DFT results

compound  space group  system  functional  remark  result
Ce2Si7  Cmmm  (110) surface, 22.8 Å film  r²SCAN  -  E_vac − EF 4.3 eV
Al2 As2 Ga3 In1 Sb4  P1  -  r²SCAN  -  hole effective mass (harmonic mean over directions) 0.114 m₀; median photon energy of the optical transitions 3.652 eV; mixing enthalpy with respect to Cm Ga2AlAsSb2 and Cm In2AlAsSb2 -0.740 meV per atom
wurtzite indium arsenide  -  Se_In center, 1 in 18  r2SCAN+rVV10  doubtful  ΔE_sub 2.9 eV
Re1 Si1 Sr1  P4/nmm  -  r²SCAN  -  lattice parameter a 4.017 Å; lattice constant c 9.086 Å; crystallographic density Dx 6.840 g/cm^3; mean distance to the closest neighbouring atom 2.704 Å; average distance from Re to its 4 nearest neighbors 2.467 Å